Simulation summary

Within r2SCAN meta-GGA, the (0001) surface of Mn3Al10 in P63/mmc is found to have a r2SCAN-calculated fluorine adsorption energy ΔE_F of -2.121 eV. Within r2SCAN meta-GGA, TaRu5Si4 in P4/mmm, No. 123 is found to have a calculated electronic band gap of 0.0 eV. NdNiB5O10 in P21/c, No. 14 was studied in r2SCAN meta-GGA, where its shear elastic modulus equals 84 GPa and its E equals 216 GPa. spiroffite (Mn2Te3O8) was studied in HSE06 hybrid DFT, where its net spin moment equals 0.0 μ_B/atom.